We ran r²SCAN+rVV10 on the reaction AsH3(g) + Cl* → AsH2* + HCl(g) (exchange with a surface group; the two bonds swap partners) at a surface Si atom on Cl-covered Si(111) (1.15 nm² cell) (remark: not checked against measurements) and found that its pre-reaction adsorption energy (negative = energetically favorable) is -0.15 eV, its E(separated products) − E(separated reactants) is 0.35 eV, its reaction energy ΔE from non-interacting reactants to adsorbed products, desorption not included is 0.17 eV and its desorption energy of the gas-phase product is 0.19 eV. We ran rev-vdW-DF2//r²SCAN+rVV10 on the reaction O-H* + Sn(NMe2)4 → O-Sn(NMe2)3* + HNMe2 (first ligand exchange) on amorphous SiO2 with a surface OH concentration of 4.1 per nm² (1.45 nm² surface cell) (remark: not checked against measurements; one patch of a glass that a learned potential made) and found that its ΔE_ads before reaction (negative if bound) is -1.58 eV, its energy of reaction between isolated reactants and isolated products is -1.46 eV, its reaction energy ΔE, separated reactants → separated products, at the most favorable site found is -1.54 eV, its product-complex energy relative to the separated reactants (products adsorbed, not yet desorbed) is -1.87 eV and its desorption energy of the gaseous product is 0.41 eV. We ran HSE06-D3(BJ)//r²SCAN+rVV10 on the reaction SiHCl3(g) → SiCl3* + H* (dissociative adsorption; SiCl3 goes to the Ge atom and H to the Si atom) at the two atoms of one dimer (bare Si and bare Ge) on clean silicon (001) surface with a 2×1 reconstruction (2.36 nm² surface cell) (remark: not checked against measurements) and found that its ΔE_ads before reaction (negative if bound) is -0.58 eV and its reaction energy ΔE, separated reactants → product is -2.33 eV. When the reaction SiH2Cl2(g) → SiHCl2* + H* (dissociative adsorption) at the two atoms of one dimer (bare Ge and bare Ge) on adsorbate-free Ge(001)-(2×1) strained biaxially by +1.5% in the surface plane (2.64 nm² surface cell) is calculated with RPBE//r²SCAN+rVV10 (remark: not checked against measurements), the ΔE_ads before reaction (negative if bound) is 0.39 eV and the reaction energy ΔE, separated reactants → product is -0.83 eV.